First-principles data

When K4Ge2O[B4O8(OH)]2 (space group C2/c) is calculated with r²SCAN shifted to the HSE06 gap, the E_onset (direct absorption, α = 1/μm) is 6.56 eV, the theoretical optical absorption onset relative to Eg is 0.32 eV, the E_onset (direct absorption, α = 10/μm) is 7.73 eV, the direct optical absorption coefficient α at λ = 589 nm is 0.00 per μm and the ideal PCE at 0.5 μm absorber thickness (direct transitions only) is 0.0 %.